Calculated properties

compound & system & method & remark & result \\
\hline
clean W(110) & O atom (bonded to C, and to W of the surface) of intact adsorbed Mo(CO)6, θ = 0.88 nm⁻² & r2SCAN ΔSCF on r2SCAN+rVV10 geometries & its lab check passed, but had no case like this; at best metastable, as a reacted form is lower & oxygen 1s electron binding energy below the Fermi level after calibration against a single experimental peak 530.60 eV \\
an isolated pair of neutral N and Ca atoms & lowest electronic state found, relative to the separate atoms & scalar-relativistic PBE0 & not checked against measurements & interaction potential at an internuclear distance of 0.1 Å 10339.8 eV; interaction potential at an internuclear distance of 0.125 Å 7263.6 eV; interaction potential at an internuclear distance of 0.15 Å 5362.8 eV; interaction potential at an internuclear distance of 0.2 Å 3174.2 eV; interaction potential at an internuclear distance of 0.25 Å 2000.4 eV; interaction potential at an internuclear distance of 0.3 Å 1325.5 eV \\
amorphous InGaZnO_x (In/Ga/Zn molar ratio 5/1/6) & Zn atom (bonded to 4 O at 1.95 to 2.00 Å) (the higher in coupling of 2 such), non-defective cell, melt-quench realization 1 & r2SCAN & such values missed their lab check; a learned potential made the glass & ⁶⁷Zn NMR quadrupolar coupling parameter C_Q 12.4 MHz; η (EFG) 0.67 \\
gas-phase protolysis TiCpCl3 + CH3OH → Ti(CH3O)CpCl2 + HCl & - & transition-state theory with Eckart tunneling on ωB97M-V//ωB97X-D3(BJ) & this method missed its lab check on rates & log₁₀ of the rate coefficient in cm³ molecule⁻¹ s⁻¹ at 100 °C in the high-pressure limit -20.3; log₁₀ of the rate coefficient in cm³ molecule⁻¹ s⁻¹ at 200 °C in the high-pressure limit -19.3; log₁₀ of the rate coefficient in cm³ molecule⁻¹ s⁻¹ at 300 °C in the high-pressure limit -18.6; log₁₀ of the rate coefficient in cm³ molecule⁻¹ s⁻¹ at 400 °C in the high-pressure limit -18.1 \\